First-principles data

Formula	Symmetry	Theory	Result
CoPt7	I4/mmm	DFT (PBEsol)	elastic constant C13 225.9 GPa; elastic constant C33 372.6 GPa; elastic constant C44 107.7 GPa; largest on-site spin moment 2.060 Bohr magnetons; ν (Hill average) 0.349; speed of sound (longitudinal, polycrystalline) 4.446 km s⁻¹
rhombohedral Hf2PtSe6	R-3	rVV10	elastic constant C13 16.12 GPa; elastic constant C33 37.96 GPa; elastic constant C44 9.71 GPa; ν (Hill average) 0.291
tetragonal InMg2Nb	P4/mmm	HSE06 hybrid DFT	elastic constant C13 42.80 GPa; elastic constant C33 151.7 GPa; elastic constant C44 64.70 GPa; ν (Hill average) 0.213; speed of sound (longitudinal, polycrystalline) 5.491 km s⁻¹; polycrystalline transverse sound velocity 3.315 km s⁻¹
Mg2AgGaTe4	I-42m	DFT (PBEsol)	elastic constant C13 35.69 GPa; elastic constant C33 53.08 GPa; elastic constant C44 17.84 GPa; ν (Hill average) 0.351; speed of sound (longitudinal, polycrystalline) 3.525 km s⁻¹; polycrystalline transverse sound velocity 1.687 km s⁻¹